{"formula": "Ti2CN", "sg": "I4_1/amd", "case": "interstitial O (O_i) diffusion, at rest O takes a site of N and pushes that atom out", "xc": "PBEsol on rescaled r²SCAN geometries", "remark": "not checked against measurements; the lowest interstitial has a host atom off its site, which may take a high barrier to reach; in the undisturbed crystal it would dissolve less, bind to vacancies much more strongly and perhaps move faster; reaching this path from the most stable site may cost more", "migration barrier for diffusion in three dimensions (without zero-point energy) [eV]": 2.11, "migration barrier for diffusion in three dimensions (with zero-point energy from r2SCAN) [eV]": 2.12}
{"formula": "cubic BN (F-43m) with Ge on 1.56% of the B sites (1.3×10²¹ cm⁻³)", "case": "periodic array of neutral dopants, at the undoped r2SCAN lattice", "xc": "DFT-r2SCAN", "remark": "not checked against measurements", "mean linear lattice strain if the cell were freed [%]": 0.456, "linear lattice strain per dopant density [Å³]": 3.43, "computed change in the band gap from the dopants' lattice strain alone [eV]": -0.018}
{"formula": "Pt atom inserted into amorphous Al2O3", "case": "mean over cells' lowest sites", "xc": "r²SCAN+rVV10 on r²SCAN geometries", "remark": "not checked against measurements; a learned potential made the glass", "transition level above valence band (+2/0) [eV]": 1.52, "transition level above valence band (0/-1) [eV]": 3.62}
{"formula": "aqueous cleavage of the Si-H bond of SiH(CH3)2-H (a cluster model of hydrogen-rich SiC or SiCO) by F⁻", "case": "3 further explicit waters, etchant at 1 mol/L, associative path", "xc": "ωB97M-V/C-PCM//B3LYP-D4", "remark": "this method missed its lab check; a structure keeps a stray imaginary mode", "Gibbs energy of the first intermediate relative to the separated reactants (adduct, 25 °C) [kJ/mol]": 80.4}
{"formula": "C at the Σ3 (111)[1-10] symmetric tilt grain boundary (coherent twin) in fcc Ir", "case": "interstitial, 1.3 solute atoms per nm²", "xc": "LAK + Landauer transport", "remark": "the same calculation in r2SCAN missed its lab check on pure metals' clean boundaries; the solute hardly binds there; the solute's site lies off the boundary plane; may not be converged", "specific resistance added to the clean boundary's [fΩ m²]": 0.0368, "specific resistance [fΩ m²]": 0.136, "mean electron reflection probability [%]": 20.2, "Landauer conductance per area [×10¹⁵ S/m²]": 1.484}
{"formula": "O2 as a molecular interstitial in an amorphous oxide with cation composition In:Ga = 1:5", "case": "mean over sites beside voids", "xc": "DFT-HSE06", "remark": "a learned potential made the glass; not checked against measurements, and a related check on crystals missed", "transition level below conduction band (0/-2) [eV]": 0.88, "transition level below conduction band (0/-1) [eV]": 1.07, "transition level below conduction band (-1/-2) [eV]": 0.70}
{"formula": "amorphous ZrSiO4 network", "case": "one H2 molecule, at one cell's lowest site, centred 2.52 Å from the nearest atom of the undisturbed glass, closest contact H to O 2.34 Å, at rest", "xc": "r²SCAN+rVV10", "remark": "a learned potential made the glass", "Bader charge of the molecule [e]": 0.01, "bond length in the molecule [Å]": 0.752, "largest displacement of an atom of the glass [Å]": 0.07, "strain energy of the glass [eV]": 0.03}
{"formula": "solid Nb2(OiPr)8(OMe)2", "case": "molecular crystal, space group P-1, 1 formula unit per primitive cell, hypothetical packing copied from the Ta analogue", "xc": "r²SCAN+rVV10//rev-vdW-DF2", "remark": "the same calculation in rev-vdW-DF2 missed its lab check on differences between like compounds; melting and decomposition are ignored; a very soft mode may overstate the entropy and pressure", "log10 of the vapor pressure in Pa (25 °C)": -5.4, "log10 of the vapor pressure in Pa (75 °C)": -1.7, "log10 of the vapor pressure in Pa (125 °C)": 1.0, "log10 of the vapor pressure in Pa (175 °C)": 3.1, "sublimation temperature at a vapor pressure of 1 Torr [K]": 423}
{"formula": "rhombohedral BaTiO3", "sg": "R3m", "case": "S on O's site, in the growth that favours it most, with chemical potentials relative to the elements of -0.4 eV for S and -2.46 eV for O", "xc": "r²SCAN with HSE06 band edges", "remark": "not checked against measurements", "formation energy with Fermi level at valence band top (charge +4) [eV]": -3.24, "formation energy with Fermi level at valence band top (charge +3) [eV]": -1.45, "formation energy with Fermi level at valence band top (charge +2) [eV]": -0.60, "formation energy with Fermi level at valence band top (charge +1) [eV]": 1.06, "formation energy with Fermi level at valence band top (charge 0) [eV]": 2.20, "formation energy with Fermi level in mid gap [eV]": 2.20}
{"formula": "beta-Ga2O3", "sg": "C2/m", "case": "N_O-S_O, charge 0, spin 1/2, on the O site with 3 Ga at a mean 1.91 Å and the O site with 3 Ga at a mean 1.87 Å, about C1 symmetry, nucleus: Ga with 3 O at 1.84 to 1.87 Å and 1 N at 1.89 Å, 1.89 Å from the atom with the most spin", "xc": "PBEsol on HSE06 geometries", "remark": "this charge is never the stable one", "quadrupole coupling eQVzz/h of ⁶⁹Ga [MHz]": 15.5, "net spin on the atom (in its Voronoi cell) [electrons]": 0.001}
{"formula": "bixbyite In2O3", "case": "Zn_In center, on the In site with 6 O neighbours at a mean 2.19 Å, net spin 1 μB at charge 0 and 0 μB at charge -1, in a metastable form at charge 0", "xc": "DFT-HSE06", "remark": "the same atoms are lower as another defect; such values missed their lab check", "relaxation energy (charge 0, from the geometry of charge -1) [eV]": 0.58, "Huang Rhys factor (charge 0, from the geometry of charge -1)": 17, "effective phonon energy (charge 0, along the 0/-1 configuration coordinate) [meV]": 25, "relaxation energy (charge -1, from the geometry of charge 0) [eV]": 1.10, "Huang Rhys factor (charge -1, from the geometry of charge 0)": 28, "effective phonon energy (charge -1, along the 0/-1 configuration coordinate) [meV]": 36}
{"formula": "aqueous-phase [Sc(C6H6O7)(H2O)4]+", "case": "distorted pentagonal bipyramidal, singlet, ligand bound by 1 alcohol OH and 2 carboxyl O, protonated at carboxyl O and coordinated alcohol O; ligand, in any protonation state: citrate", "xc": "B3LYP-D4/C-PCM with no outer waters", "O-H bond length of the most positive H [Å]": 0.971, "zero-point energy [kJ/mol]": 602.1, "coordination number of Sc": 7}
{"formula": "a-In–Ga–Zn–O with cation ratio In:Ga:Zn = 1:4:1", "case": "O atom (bonded to 2 In and 1 Ga; to 1 In and 2 Ga without the defect; 3.27 Å from the defect) at interstitial H (charge -1; as H on metal; nearest metals In at 1.8 Å, In at 3.0 Å, Ga at 3.1 Å, Ga at 3.2 Å and Ga at 3.2 Å)", "xc": "LAK on r²SCAN geometries", "remark": "such values missed their lab check; a learned potential made the glass; usually not the lowest form at this charge; includes a lasting rearrangement of the glass", "quadrupole coupling C_Q of ¹⁷O [MHz]": 3.68}
{"formula": "4H-SiC", "case": "F_C-V_C, on the quasi-cubic site of C and the quasi-cubic site of C, net spin 1 μB at charge +2 and 0 μB at charge +1, in a metastable form at charge +1", "xc": "DFT-HSE06", "remark": "such energies were too low in their lab check", "vertical emission energy if radiative (electron capture at charge +2) [eV]": 1.29, "vertical photoionization energy (electron release from charge +1) [eV]": 2.27, "vertical emission energy if radiative (hole capture at charge +1) [eV]": 0.87, "vertical photoionization energy (hole release from charge +2) [eV]": 1.85}
{"formula": "SiH3CH3* dissociation to SiH2CH3* and H* on the Co/Si-terminated CoSi(100) surface at a preadsorbed CH3 coverage of 6.8 nm⁻²", "case": "1.17 nm² cell", "xc": "harmonic transition-state theory on rev-vdW-DF2", "remark": "this method missed its lab check on clean surfaces' barriers; the layer rearranges into a higher form than its reference, and a lower one may exist; any barrier to entering the layer is left out", "log10 of the reaction probability per collision from the gas (300 °C, if the layer doesn't block it)": -1.3}
{"formula": "amorphous Ta3N5 network", "case": "reaction Ta-N + NH3 → Ta-NH2 + H-N of one molecule with one Ta-N bond, at one 2.04 Å bond picked as typical, with the attacked Ta bonded to 6 N, and the leaving N to 4 Ta at angles of 99°, 112° and 127° to the bond, with the molecule beside it, before it reacts", "xc": "r²SCAN+rVV10", "remark": "a learned potential made the glass; other bonds change too", "distance from the attacked Ta to the leaving N [Å]": 2.05, "distance from the attacked Ta to the molecule's N [Å]": 3.41, "distance from the molecule's N to the transferred H [Å]": 1.02, "distance from the leaving N to the transferred H [Å]": 3.49}
{"formula": "Cu", "sg": "Fm-3m", "case": "Bi impurity on the (111) surface, unreconstructed, with the A step (close-packed, with a square microfacet), on the vicinal (557) surface with terraces 12.4 Å wide, one Bi per 7.6 Å of step, with Bi as an adatom on the terrace, in an hcp hollow", "xc": "DFT-PBEsol", "height above the unrelaxed terrace [Å]": 2.05, "shortest Bi-Cu distance [Å]": 2.59}
{"formula": "reaction Ni(CH2CHCH2)2(g) + 2 SiH3N(CH3)2(g) → NiSi2(s) + CH3CHCH2(g) + 2 HN(CH3)2(g) + CH2CCH2(g) + 2 H2(g)", "xc": "rev-vdW-DF2", "remark": "this method missed its lab check, putting depositions too far uphill", "electronic reaction energy [eV]": -0.67, "reaction free energy with each gas at 1 bar (200 °C) [eV]": -2.53, "reaction free energy with each gas at 1 bar (300 °C) [eV]": -2.92, "reaction free energy with each gas at 1 bar (400 °C) [eV]": -3.30}
{"formula": "Si(111) with a single hydrogen atom chemisorbed on each first-layer silicon atom", "case": "etch step (*Si)SiBr3 + HF(g) → *SiH + SiBr3F(g) (HF breaking the last Si-Si back bond), 1.15 nm² cell", "xc": "r²SCAN+rVV10", "remark": "its k-points omit Γ, so the gap may be too wide", "highest occupied level of the slab (before the step, relative to vacuum) [eV]": -5.34, "lowest unoccupied level of the slab (before the step, relative to vacuum) [eV]": -3.91, "highest occupied level of the slab (after the step, with any gaseous product gone, relative to vacuum) [eV]": -5.05, "lowest unoccupied level of the slab (after the step, with any gaseous product gone, relative to vacuum) [eV]": -3.62}
{"formula": "zincblende BP", "case": "Cl_i center, charge +1", "xc": "DFT-PBEsol", "remark": "from a small supercell, whose images affect the defect strongly", "distance from Cl to B (the nearest B) [Å]": 1.75, "stretching force constant between Cl and B (the nearest B) [eV/Å²]": 17.4, "distance from Cl to P (the nearest P) [Å]": 1.95, "stretching force constant between Cl and P (the nearest P) [eV/Å²]": 19.7, "distance from Cl to B (the 2nd nearest B) [Å]": 2.32, "stretching force constant between Cl and B (the 2nd nearest B) [eV/Å²]": 4.3}
{"formula": "amorphous In-Zn oxide (In:Zn = 1:1)", "case": "In atom (bonded to 6 O; 3.45 Å from the defect) at an O vacancy (charge +2; the missing O was bonded to 3 In and 1 Zn; nearest metals Zn at 1.8 Å, In at 2.5 Å, In at 2.7 Å, In at 2.7 Å and Zn at 3.0 Å)", "xc": "DFT-r2SCAN", "remark": "such values missed their lab check, which had only other elements; a learned potential made the glass; includes a lasting rearrangement of the glass", "quadrupole coupling C_Q of ¹¹⁵In [MHz]": -268, "field-gradient asymmetry η": 0.71}
{"formula": "a-In-Ga-O (cation ratio In:Ga = 3:1)", "case": "O atom (of a hydroxyl; neighbours In at 2.19 Å (which has 6 O), In at 2.24 Å (6 O), In at 2.48 Å (6 O); H at 0.979 Å; 0.98 Å from the defect) at interstitial H (charge +1; as a hydroxyl; nearest metals In at 2.5 Å, In at 2.7 Å, In at 2.9 Å, In at 3.0 Å and In at 3.1 Å), 1 eV broadening, energy scale calibrated to ZnO's measured peak", "xc": "r²SCAN with a full core hole", "remark": "such values missed their lab check; a learned potential made the glass", "onset of the O K-edge absorption (where the cross-section reaches 0.25 Mb) [eV]": 533.10, "centroid of the O K-edge absorption (over 528 to 548 eV) [eV]": 539.15, "peak energy of the O K-edge absorption (1st of 3 peaks) [eV]": 536.2, "peak energy of the O K-edge absorption (2nd of 3 peaks) [eV]": 538.5, "peak energy of the O K-edge absorption (3rd of 3 peaks) [eV]": 540.3}
{"formula": "a-In–Ga–Zn–O with cation ratio In:Ga:Zn = 3:1:1", "case": "In atom (with a share of the trapped electrons; neighbours O at 2.06, 2.14 and 2.15 Å; nearest metal In at 2.80 Å; 5.17 Å from the defect) at interstitial H (charge -1; as a hydroxyl; nearest metals Zn at 2.3 Å, In at 2.4 Å, In at 2.5 Å, In at 3.0 Å and In at 3.2 Å)", "xc": "HSE06 ΔSCF on r²SCAN geometries", "remark": "not checked against measurements; a learned potential made the glass; it may ionize in a larger cell; metals trap two of the electrons, and in HSE06 such forms are almost never as stable as charge +1; without the cell's charged background, about 0.2 eV higher per unit of positive charge", "core-level In 3d binding-energy shift (relative to its element's mean in the defect-free film) [eV]": -0.57}
{"formula": "NiAl (CsCl-type) Σ9[1-10](221) STGB with Mn on Al sites", "case": "1.35 solute atoms per nm²", "xc": "DFT (LDA)", "remark": "a lower structure may exist", "magnetic moment of the Mn solute [μB]": 3.12}
{"formula": "AlN", "case": "Ti_Al-Y_Al, charge -1, spin 1, about Cs symmetry, nucleus: Al with 4 N at 1.81 to 1.92 Å, 3.32 Å from the atom with the most spin, mean of 2 alike", "xc": "PBEsol on HSE06 geometries", "remark": "the sign means little, as η is near 1", "quadrupole coupling eQVzz/h of ²⁷Al [MHz]": 5.74}
{"formula": "polar orthorhombic Hf0.5Zr0.5O2 with Ti substituting for 12.5% of the cations", "case": "(001) film at +2% biaxial strain, one quasi-random Hf14Zr14Ti4O64 cell, lowest unconstrained path found for polarization reversal in 32 formula units", "xc": "r²SCAN+rVV10", "remark": "not checked against measurements; the path passes a structure below both polar states; its saddle is one of uniform reversal", "switching barrier [meV per formula unit]": 0.8}
{"formula": "near-interface Ge dangling bond with three O back-bonds at GeO2/Ge(110)", "case": "2.0 Å into the amorphous GeO2 from interface 2, total charge 0, reaction: Ge• + H2 → Ge-H + H", "xc": "r²SCAN+rVV10", "remark": "one path at one site in one model; an end point may not be fully relaxed; not checked against measurements", "energy of the initial state relative to the neutral dangling bond alone and H2 in the gas [eV]": -0.14, "energy of the transition state relative to the neutral dangling bond alone and H2 in the gas [eV]": 1.07, "reaction energy from separated reactants to separated products [eV]": 1.23}
{"formula": "Ta2Si", "sg": "I4/mcm", "case": "N_i-V_Ta", "xc": "DFT-r2SCAN", "relaxation volume (192-site supercell) [Å³]": -1.5, "distance from the defect atom to the nearest Ta atom [Å]": 2.05, "distance from the N defect atom to the center of the vacant site [Å]": 1.52, "Bader charge of the N defect atom [e]": -1.55}
{"formula": "second intermediate in the aqueous cleavage of the Sn-O bond of SnF3-OSi(OH)3 (a cluster model of a silicate of Sn) by HF2⁻", "case": "3 further explicit waters, etchant at 1 mol/L, a path on which the metal first binds the new group; at this point: with the bond whole and a new group other than water on the metal", "xc": "B3LYP-D4/C-PCM", "Sn-O distance (bond to the leaving group) [Å]": 2.035}
{"formula": "(2×1)-reconstructed Si0.5Ge0.5(100) surface with each dimer atom terminated by one fluorine atom", "case": "etch step H(g) → H (on the site's neighbour Si), with the surface's Ge-Si parted (the first reaction of H• near the Si-Si back bond of (*GeF)(*Si)2SiF), near the site: one Si that starts bonded to Si at 2.35, Ge at 2.40, Ge at 2.40 and Ge at 2.40 Å, 1.22 nm² cell", "xc": "r²SCAN+rVV10", "remark": "one random arrangement of the alloy", "change in the cell's outward dipole (with the products adsorbed, from the surface before the step) [e Å]": -0.05}
{"formula": "a-In-Zn-O (cation ratio In:Zn = 1:2)", "case": "O atom (neighbours Zn at 1.94 Å (which has 4 O), Zn at 1.95 Å (4 O), Zn at 1.96 Å (4 O), In at 2.12 Å (6 O)), defect-free, quenched sample 1, 1 eV broadening, energy scale calibrated to ZnO's measured peak", "xc": "r²SCAN with a full core hole", "remark": "such values missed their lab check; a learned potential made the glass", "onset of the O K-edge absorption (where the cross-section reaches 0.25 Mb) [eV]": 532.17, "centroid of the O K-edge absorption (over 528 to 548 eV) [eV]": 539.02, "peak energy of the O K-edge absorption (1st of 3 peaks) [eV]": 534.1, "peak energy of the O K-edge absorption (2nd of 3 peaks) [eV]": 539.4, "peak energy of the O K-edge absorption (3rd of 3 peaks) [eV]": 545.7}
{"formula": "the reaction Rh(acac)(cod)* → Rh(cyclo[CH2CH2CHCHCH2CHCHCH])(acac)* + H* on Rh(111) precovered with 11.4 Al per nm²", "case": "1.57 nm² cell, acac: acetylacetonate, cod: 1,5-cyclooctadiene", "xc": "r²SCAN+rVV10//rev-vdW-DF2", "remark": "the same calculation in rev-vdW-DF2 missed its lab check on clean surfaces' barriers; the layer has a lower arrangement that the search missed; the search may have missed a lower arrangement of the layer; the slab's lower magnetic state isn't used", "energy of the transition state relative to the gas-phase reactant [eV]": -3.10}